DFT results

r2SCAN predicts that the (10-11) facet of WC-type MoN (terminated by N over Mo) has a vacuum work function of 4.2 eV. Experimentally, MoN (phase not stated) has a work function of 5.33 eV (capacitor top electrode material).
r2SCAN predicts that the (103) surface of ScRuSn (I4/mmm) (ending in Sn over Ru) has a vacuum work function of 4.2 eV.
r2SCAN predicts that the (011) facet of SbO(AsO4) (P212121) (terminated by O over O, As and O) has a vacuum work function of 8.3 eV.
r2SCAN+rVV10 predicts that the (0001) facet of Tb6FeSb2 (P-62m) (terminated by Tb3Sb2 over Tb3Fe) has a vacuum work function of 3.3 eV.
r2SCAN gives the (0001) facet of SrCa2Ag2Al7 (R-3m) (terminated by a half layer of Al over Ca) a vacuum work function of 3.0 eV.
r2SCAN gives the (11-20) surface of Hf6PtAl2 (P-62m) (ending in Hf over PtAl2) a vacuum work function of 4.2 eV.
r2SCAN gives the (001) facet of Zr8Pd3Zn (P4/mmm) (terminated by Zr over Zr, Pd, Zr, Zr, Pd, Zr, Zr and Pd) a vacuum work function of 3.7 eV.
r2SCAN gives the (11-20) facet of CuSiAsS (R3m) (terminated by CuSiAsS over CuSiAsS) a vacuum work function of 4.8 eV.